{"formula": "sodium barium cerium fluoride (Na2BaCeF8)", "sg": "I-4m2", "xc": "r2SCAN + spin-orbit coupling", "energy separation of the spin-split valence bands [meV]": 0.00, "spin splitting of the conduction band [meV]": 0.00}
{"formula": "Sc-Mn-Al compound ScMn2Al10", "sg": "Cmcm", "xc": "r²SCAN", "scandium 3d occupation number per atom": 1.9, "occupied Sc 3d band center relative to the Fermi level [eV]": -1.96, "manganese 3d occupation number per atom": 6.0, "occupied Mn 3d band center relative to the Fermi level [eV]": -2.15, "aluminum 3p occupation number per atom": 2.2, "occupied Al 3p band center relative to the Fermi level [eV]": -4.06}